{"formula": "a-InGaZnO4 model prepared by cooling at 270 K/ps", "case": "In atom (neighbours O at 2.09, 2.16, 2.21, 2.24 and 2.25 Å; H at 1.97 Å; nearest metal In at 3.19 Å; 1.97 Å from the defect) at an O vacancy holding one H (charge 0; as H on metal; the missing O was bonded to 2 In and 1 Ga; nearest metals In at 2.0 Å, Zn at 2.2 Å, Zn at 2.6 Å, Zn at 2.7 Å and Ga at 2.9 Å)", "xc": "r²SCAN", "remark": "a learned potential made the glass; it may ionize in a larger cell", "site-projected s spin magnetisation (PAW sphere) [electrons]": 0.001, "spin-up minus spin-down p occupancy of the atom's PAW sphere [electrons]": 0.003, "l = 2 spin population in the atom's PAW augmentation sphere [electrons]": 0.002}